Calculated properties

With HSE06 on r2SCAN geometries, we obtain for a Zn atom (bonded to 4 O; 3.56 Å from the defect) at an O vacancy holding one H (charge -1; as H on metal; the missing O was bonded to 2 Ga and 1 Zn; nearest metals Ga at 1.6 Å, Zn at 2.0 Å, In at 3.0 Å, Zn at 3.2 Å and Zn at 3.4 Å) in a-In–Ga–Zn–O with cation ratio In:Ga:Zn = 1:1:2 (remark: such values missed their lab check; a learned potential made the glass; it may ionize in a larger cell; metals trap two of the electrons, and in HSE06 such forms are almost never as stable as charge +1; includes a lasting rearrangement of the glass) a QCC C_Q for Zn-67 of -13.1 MHz.

Calculations on the reaction HfCl4 → HfCl3* + Cl* at a full inhibitor layer of hexanethiol (bound by HexSH → C6H13S* + ½ H2; 6.1 per nm²) on bare tungsten(110) (1.48 nm² cell) with optB88-vdW//r2SCAN+rVV10 (remark: not checked against measurements; the inhibitors move aside, over an unknown barrier) yield an energy of the adsorbed products relative to the separated reactants of 1.43 eV.

In the lab, WSi2 (I4/mmm) shows a work function of 4.62 eV. Calculations on the (102) surface of WSi2 (tungsten silicide) in I4/mmm, #139 (outer planes as cut: W/Si/Si/W at depths of 0.0/0.4/0.8/1.2 Å, axes: 3.2 × 3.2 × 7.9 Å) with optB88-vdW//rev-vdW-DF2 (remark: not checked against measurements) yield an E_vac − EF of 4.42 eV.

With rev-vdW-DF2//r2SCAN+rVV10, we obtain for the reaction [C4H7O2]* + MoO2Cl2 → Cl* + [C4H7O2]MoO2Cl at a full inhibitor layer of butanoic acid (bound by nPrCOOH + NH2* → C4H7O2* + NH3; 4.3 per nm²), less one molecule per cell, on amorphous Si3N4 with 4.3 NH2 and 4.3 NH per nm² (1.16 nm² cell) (remark: not checked against measurements; its edge-sharing tetrahedra may be unusually reactive; one patch of a glass that a learned potential made; the slab has a lower form) an energy of the adsorbed products relative to the separated reactants of -0.06 eV and a ΔE_rxn (separated reactants → separated products) of 0.58 eV.

With harmonic transition-state theory on optB88-vdW//rev-vdW-DF2, we obtain for CH3CH(ads) → CH3C(ads) + H(ads) on the Mo(111) surface (remark: the same calculation in rev-vdW-DF2 missed its lab check on barriers) a base-10 logarithm of the forward reaction rate constant in s⁻¹ at 200 °C of 9.7, a base-10 logarithm of the forward reaction rate constant in s⁻¹ at 300 °C of 10.2, a base-10 logarithm of the forward reaction rate constant in s⁻¹ at 400 °C of 10.5 and a 300 °C reverse rate constant per site at unit coverages, log10(k/s⁻¹) of 5.3.

Calculations on monoclinic ZrO2 (P21/c) alloyed with Ge at 25% of the metal sites (stress-free, one quasi-random Zr24Ge8O64 cell) with r2SCAN+rVV10 (remark: not checked against measurements; the monoclinic phase is strongly distorted) yield a shortest cell edge in the pseudocubic setting of 5.011 Å, an intermediate pseudocubic lattice parameter of 5.030 Å and a pseudocubic long-axis length of 5.375 Å.

With RPBE//r2SCAN+rVV10, we obtain for the etch reaction ZnCl2(s) + 2 Hacac(g) → Zn(acac)2(g) + 2 HCl(g) of bulk ZnCl2 in Pna21 (remark: only r2SCAN+rVV10 has a lab check's verdict) a ΔE_rxn per atom removed (overall reaction) of 1.13 eV.

Calculations on the YO⁺ + F + 2e⁻ channel in electron ionization of gaseous YOF with B2GP-PLYP-D3(BJ)//ωB97X-D3(BJ) (remark: not checked against measurements) yield a thermodynamic energy threshold E_thr at 0 K of 11.98 eV.

Calculations on interstitial F in a non-crystalline In-Ga-Zn mixed oxide (In:Ga:Zn = 5:1:6 by moles of metal) (at a site where it rests at charge -1 as a fluoride ion, with F bonded to Zn at 1.95 Å, Zn at 2.05 Å, Zn at 2.12 Å, Fermi level at the conduction band minimum, against ½F2) with DD-PBE0 (remark: a learned potential made the glass; not checked against measurements; one site in one model) yield an energy of formation for charge state -1 of -3.49 eV.

Calculations on Ga on Sn's site next to Sb on Sn's site in rutile SnO2 in P42/mnm (charge 0) with r2SCAN meta-GGA yield a Q_Sn (Bader, single atom at r = 4.8 Å from the defect centre) of 2.58 e.

Calculations on the reaction (Cp)* → cyclo[CCHCHCHCH]* + H* on Rh(111) precovered with 9.9 O per nm² (1.01 nm² cell) with RPBE//rev-vdW-DF2 (remark: not checked against measurements; the layer rearranges into a higher form than its reference, and a lower one may exist; the search may have missed a lower arrangement of the layer) yield a ΔrE for separately adsorbed species of 1.12 eV.

With ωB97M-V/SMD//B3LYP-D4 with no outer waters, we obtain for the aqueous conversion of [HfF3(H2O)5]⁺ (dodecahedral, singlet) to [HfF3(H2O)3]⁺ (octahedral, singlet) (balanced by liquid water) (remark: not checked against measurements; a structure keeps a stray imaginary mode) a standard ΔG at 25 °C of 1.0 kJ/mol.

Calculations on the antipolar o-phase of Hf0.5Zr0.5O2 with space group P 2_1/b 2_1/c 2_1/a (Pbca) (clamped to the polar phase's (111) plane at -1% biaxial strain, in its own lowest orientation, one quasi-random Hf16Zr16O64 cell) with r2SCAN+rVV10 (remark: not checked against measurements) yield a ΔE vs. polar Pca21 film of -19.9 meV per formula unit.

Calculations on an O atom (bonded to 2 In and 2 Ga; 2.98 Å from the defect) at interstitial H (charge +1; as a hydroxyl; nearest metals In at 2.4 Å, In at 2.6 Å, In at 2.7 Å, Zn at 2.7 Å and In at 3.1 Å) in a-In–Ga–Zn–O with cation ratio In:Ga:Zn = 4:1:1 with LAK on r2SCAN geometries (remark: such values missed their lab check; a learned potential made the glass) yield a C_Q (e²qQ/h) of ¹⁷O of 2.16 MHz.

Calculations on the point defect P_O in bixbyite diindium trioxide in Ia-3, #206 (net spin 1 μB at charge +4 and 0 μB at charge +3) with r2SCAN meta-GGA (remark: it has rearranged away from the named sites; one charge is never the lowest (negative U)) yield an offset ΔQ of the potential energy curve minima for charge states +4 and +3 of 4.60 amu^½ Å and a peak atomic displacement for the +4/+3 charge-state pair of 0.37 Å.

With r2SCAN+rVV10, we obtain for one N2 molecule in amorphous SiOCN with 11% H (modelled as Si40O40N18C10H14) (at one cell's lowest site, centred 3.18 Å from the nearest atom of the undisturbed glass, closest contact N to H 2.84 Å, at rest) (remark: the glass is a bond-switching model; for the intact gas, which may also react with the glass) an atoms-in-molecules (AIM) net molecular charge of 0.00 e, a guest molecule bond length of 1.112 Å, a max. glass-atom displacement of 0.03 Å and an energy cost of deforming the glass of 0.00 eV.